Calculated properties

crystal	symmetry	case	method	remark	result
Sr3Mn2O7	I4/mmm	Re_Mn, 1 in 8	r²SCAN+rVV10	not the ground state	net spin magnetic moment per cell 22 Bohr magnetons; highest spin magnetic moment among all atomic sites 2.919 Bohr magnetons
NbTe4	C2/c	Ge_Nb, 1 in 6	WC	doubtful: it includes the strain energy of another functional's geometry	substitution energy E_sub 2.5 eV